NiAl in Pm-3m, Mg migration by the vacancy mechanism, on Ni's site, paired with a vacancy of Ni by optB86b-vdW on r2SCAN geometries (remark: not checked against measurements) → solute-vacancy binding energy (positive if they attract) 0.10 eV
scandium trialuminide in Pm3̄m, iridium diffusion by exchange with a vacancy, on Al's site, paired with a vacancy of Al by optB86b-vdW on r2SCAN geometries (remark: not checked against measurements) → solute-vacancy binding energy (positive if they attract) -0.11 eV